DFT results

We ran DFT (PBEsol) on Fe1 Ta2 V3 in R-3m and found that its lowest optical-branch frequency at the BZ center (negative for an imaginary mode) is 143.7 cm⁻¹.
We ran DFT (PBEsol) on BaMgPd2Ag2 in P-3m1 (remark: without LO-TO splitting) and found that its highest phonon wavenumber at q = 0 (without LO–TO splitting) is 193 cm⁻¹.
We ran optB86b-vdW on Cd1 La1 Pd2 in R-3m and found that its formation energy per atom is -0.7 eV per atom.
When Pt2SiGe3 in Pm is calculated with DFT (PBEsol), the K$_{0}$ is 139 GPa.
We ran optB88-vdW on Al1 Au1 in P2$_{1}$3 and found that its density of states N(E) averaged over approximately E$_{F}$ ± 0.2 eV is 0.194 states/eV per atom.
When Ba1 Na4 Sb2 in R-3m is calculated with r2SCAN meta-GGA, the formation energy per atom is -0.8 eV per atom.
When In6PSb5 in P3m1 is calculated with DFT-LDA, the formation energy per atom is -0.1 eV per atom.
We ran DFT (PBEsol) on Bi4 Ga4 Hg1 Se1 in R3m (remark: doubtful) and found that its orientation-averaged phonon thermal conductivity at 300 K is 2.538 W/(m·K) and its average lattice thermal conductivity of the isotopically pure crystal at 300 K is 2.550 W/(m·K).
We ran r²SCAN+D3(BJ) on CuCl3 in C2/m and found that its lattice constant a is 5.953 Å, its lattice constant b is 10.28 Å, its unit cell dimension c is 5.975 Å, its ρ is 3.258 g/cm3, its mean nearest-neighbour distance is 2.328 Å and its lattice angle β of the conventional cell is 108.7 degrees.
We ran HISS on CdZn3TeSe3 in Pm and found that its theoretical lowest direct band-gap energy E$_{dir}$ is 2.158 eV.
When Ag2 Hg1 S2 Se2 Sn1 in Fmm2 (+2.4% (001) biaxial strain) is calculated with DFT-LDA, the cell volume per atom is 25 Å^3/atom.
When Ga2 Li1 Na1 S4 in I-4 is calculated with PBE0, the cell volume per atom is 22 Å^3/atom.
When Ag1 Cd1 La1 Sb2 in P3m1 ([11-20], [1-100] shear strain component = +3%) is calculated with SevenNet-0 (machine-learned potential) (remark: without LO-TO splitting), the highest phonon wavenumber at q = 0 (without LO–TO splitting) is 135 cm⁻¹.
We ran DFT-LDA on Mg6AgSn in P4/mmm (on the lattice of Mg6InSn) and found that its density of states N(E) averaged over approximately E$_{F}$ ± 0.2 eV is 0.349 states/eV per atom.
We ran DFT (PBEsol) on Fe8 Ga1 in I4/mmm and found that its K$_{0}$ is 189 GPa.
When antifluorite Li2Te in Fm-3m (-1.5% biaxial strain in the (001) plane, other dimensions held) is calculated with PBEsol+D3(BJ), the strain energy per atom is 2.289 meV atom⁻¹ and the average in-plane normal stress (+ tensile, − compressive) is -1.166 GPa.
We ran r2SCAN meta-GGA on Br4 Cs2 In1 Tl1 in P2/m (remark: without LO-TO splitting) and found that its highest phonon wavenumber at q = 0 (without LO–TO splitting) is 89 cm⁻¹.
When Co1 Ge3 Y2 in Cm is calculated with DFT (PBEsol), the formation energy per atom is -0.7 eV per atom.
We ran DFT (PBEsol) on La1 O6 Pt1 Sb1 in P312 and found that its theoretical lowest direct band-gap energy E$_{dir}$ is 2.436 eV.
When Ag1 Au1 Ca1 Mg1 Zn1 in C222$_{1}$ is calculated with r2SCAN meta-GGA, the lowest optical-branch frequency at the BZ center (negative for an imaginary mode) is 36.34 cm⁻¹.
We ran r2SCAN meta-GGA on Ga3 In1 O6 in Cm and found that its max. Γ phonon freq. (computed cell) is 741.0 cm⁻¹.
When N2 O1 Ta1 Y1 in Ima2 is calculated with optB86b-vdW (remark: doubtful: it includes the strain energy of another functional's geometry), the formation energy per atom is -2.1 eV per atom.
When FeSi-type RuSi in P213 (-3% uniaxial strain along [001]) is calculated with rVV10, the cell volume per atom is 13 Å^3/atom.
When In2Ga2NSb3 in P3m1 is calculated with r2SCAN meta-GGA, the lowest optical-branch frequency at the BZ center (negative for an imaginary mode) is 28.86 cm⁻¹.